Computed values

Compound & Space group & Functional & Heat of formation [eV atom⁻¹] \\
\hline
GaCoLa₂ & P2₁/m & r2SCAN & -0.2 \\
NaSbCl₂F₄ & P4₂/m & r2SCAN & -2.2 \\
RhNi₄Fe & Amm2 & r2SCAN & -0.1 \\
Rb2BiSbO4 & C2 & r2SCAN & -1.5 \\
Al₂Au₅Cu₅ & C2/m & r2SCAN & -0.2 \\
Pu₂NpCa₃N₆ & C2/m & r2SCAN & -1.5 \\
Pb₃Mg₅Cs₂ & I4/mmm & r2SCAN & -0.2 \\
Cu₄TiMg₂Sc & P4/mmm & r2SCAN & -0.1 \\
InIrRhY & F4̄3m & r2SCAN & -0.7 \\
SnAuSr & Pnma & r2SCAN & -0.8 \\
Ir₂Rh₅Mn & I4/mmm & r2SCAN & -0.1 \\
NiAg₂Rb₃F₉ & P3̄m1 & r²SCAN+U & -2.3 \\